Q: What does B3LYP-D4/C-PCM with no outer waters give for [In(C₃H₄N₂)₂(H₂O)₄]3+ (solvent: water) (octahedral, singlet, ligand bound by 2 ring N, protonated at ring N ×2; ligand, in any protonation state: pyrazole)?
A: The shortest bond length from In to the ligand's ring N is 2.183 Å, the longest bond length from In to the ligand's ring N is 2.189 Å, the shortest In–OH2 bond length is 2.216 angstrom and the longest In–OH2 bond length is 2.244 angstrom.